Computed values

Ta-Sn-Pb compound Ta6SnPb (space group Pm-3) by revPBE (remark: doubtful: it includes the strain energy of another functional's geometry) -> mixing energy relative to Ta3Sn and Ta3Pb in the Pm-3n structure 0.366 meV atom⁻¹